First-principles data

1. cesium indium oxide Cs3InO3 (space group No. 14), at 300 K: r2SCAN+rVV10 lattice thermal conductivity along the a axis within a single 100 nm grain 0.63 W/m-K, grain-interior phonon thermal conductivity parallel to b at 100 nm grain size 0.63 W/m-K, κL along c in a single 100 nm grain 0.69 W/m-K
2. orthorhombic triiron boride, at 600 K: r2SCAN (remark: metallic, and in good metals electrons carry most of the heat; by PBEsol, their part is 7.5 W/(m K) at 300 K; the lattice part leaves out scattering by electrons, so may be too high) lattice thermal conductivity along the a axis within a single 100 nm grain 5.0 W/m-K, grain-interior phonon thermal conductivity parallel to b at 100 nm grain size 4.5 W/m-K, κL along c in a single 100 nm grain 3.7 W/m-K